Calculated properties

Task: estimate the LDA result for La substituting for Sr in SrRh2As2 [P21/c] (1 in 8) (remark: doubtful: it includes the strain energy of another functional's geometry).
Answer: substitution energy -0.34 eV

Task: estimate the HISS result for a (11-20) slab of HfAgZn (thickness of about 9 Å, with substitution of the outermost Ag by Au).
Answer: density of states within about 0.2 eV of the Fermi level 0.662 states/eV per atom

Q: What does r²SCAN give for a Hf<sub>3</sub>ZnGa<sub>3</sub>(001) slab [#12] (12.3-Å-thick slab)?
A: The surface energy is 2.03 J/m².

Q: What does GGA-PBEsol give for Ba<sub>4</sub>PdCuZn<sub>2</sub> [#187]?
A: The elastic constant C33 is 21.17 GPa, the elastic constant C44 is 4.75 GPa, the Poisson's ratio (Hill average) is 0.325, the longitudinal speed of sound in a polycrystal is 2.333 km/s, the transverse speed of sound in a polycrystal is 1.188 km/s and the elastic Debye temperature is 120.5 K.

Task: estimate the WC result for the (001) surface of Ba2SnTe3 [C2/c] (4.5 Å film) (remark: doubtful: it includes the strain energy of another functional's geometry).
Answer: surface energy 0.47 J/m²

Task: estimate the PBEsol+DMFT result for Mo<sub>5</sub>Cr<sub>3</sub>N<sub>8</sub> [#25].
Answer: largest lasting moment of a d shell in the paramagnet 0.531 μB and largest instantaneous moment of a d shell 1.952 μB

Task: estimate the LDA result for the (11-20) surface of Cu7Al [R-3m] (5.2 Å film).
Answer: theoretical band gap 0.00 eV

Task: estimate the GGA-PBEsol result for a neutral N interstitial in ZrNb2Fe9 [R-3m] (36-atom cell).
Answer: largest shift of a host atom 0.280 Å

Task: estimate the rMS-RPBEl result for Ti<sub>2</sub>WAl [#123].
Answer: density of states within about 0.2 eV of the Fermi level 0.576 states/eV per atom and mean Fermi velocity 4.062 10⁵ m/s

Task: estimate the r²SCAN result for Va<sub>Y</sub><sup>0</sup> in LaYO<sub>3</sub> [#187] (30-atom host supercell).
Answer: net spin moment of the cell 3 μB and largest spin moment on one atom 0.251 μB

Q: What does PBEsol+U give for a TiGeO<sub>4</sub>(001) slab [#14] (7.4-Å-thick slab)?
A: The ionization energy is 6.62 eV.

Q: What does HISS give for N<sub>i</sub><sup>0</sup> in Ca<sub>3</sub>Ag<sub>2</sub>Al<sub>9</sub> [#12] (28-atom host supercell)?
A: The density of states within about 0.4 eV of the Fermi level is 0.201 states/eV per atom.

Task: estimate the SevenNet-0 (machine-learned potential) result for a neutral Nb vacancy (site 2 of 3) in Nb5Ge [Cmmm] (24-atom cell, Ge-rich) (remark: doubtful: it relaxed to a cell whose proportions differ from the given one's by over 8%).
Answer: formation energy 1.59 eV

Task: estimate the r²SCAN result for a neutral Si vacancy (next to 2 Si and 8 W) in W9NiSi6 [C2] (32-atom cell).
Answer: mean outward shift of the defect site's first shell of neighbours -0.044 Å and largest shift of a host atom 0.100 Å

Task: estimate the HSE result for a Ni<sub>3</sub>Si(100) slab [#139] (8.7-Å-thick slab).
Answer: work function 4.65 eV

Q: What does HSE give for Va<sub>P</sub><sup>0</sup> (next to 4 B) in Al<sub>2</sub>B<sub>4</sub>N<sub>3</sub>P<sub>3</sub> [#21] (48-atom host supercell)?
A: The theoretical widest gap near the Fermi level is 0.232 eV and the theoretical gap between filled and empty levels is 0.000 eV.

Q: What does r²SCAN give for Fe<sub>Mn</sub> (site 1 of 2) in WMn<sub>2</sub> [#194] (1 out of 24)?
A: The lattice constant a is 4.668 Å, the lattice constant c is 7.703 Å, the mean distance from the doped site to its 6 nearest neighbours is 2.379 Å and the change in volume per atom is -0.155 %.

Q: What does PET-OMAD-S (machine-learned potential) give for a rock salt YSe(001) slab [#225] (8.5-Å-thick slab)?
A: The surface energy is 0.49 J/m².

Task: estimate the HSE result for a La<sub>2</sub>AgP<sub>2</sub>O(110) slab [#12] (8.0-Å-thick slab).
Answer: ionization energy 3.47 eV

Q: What does HSE give for an Ag<sub>2</sub>InSe<sub>2</sub>S(010) slab [#9] (18.7-Å-thick slab)?
A: The theoretical band gap is 0.00 eV.

Q: What does r²SCAN give for a BaCu<sub>2</sub>Al(010) slab [#59] (10.4-Å-thick slab) (remark: doubtful)?
A: The density of states within about 0.2 eV of the Fermi level is 0.614 states/eV per atom.

Task: estimate the r²SCAN+D3(BJ) result for Cs<sub>2</sub>MoOF<sub>5</sub> [#107].
Answer: largest spin moment on one atom 0.523 μB

Q: What does HSE give for a Pd<sub>3</sub>Ag<sub>4</sub>(100) slab [#71] (7.0-Å-thick slab) (remark: doubtful: it includes the strain energy of another functional's geometry)?
A: The surface energy is 1.16 J/m².

Q: What does MACE-MPA-0 (machine-learned potential) give for Mo<sub>3</sub>SiGe<sub>5</sub> [#5]?
A: The volume is 15.1 Å³ per atom.